Compound, Method, Remark, Energy required to break the bond at T = 0 K [eV]
the gas-phase dissociation BBr3(PMe3) → BBr3 + PMe3, CCSD(T)//ωB97X-D3(BJ), not checked against measurements, 1.55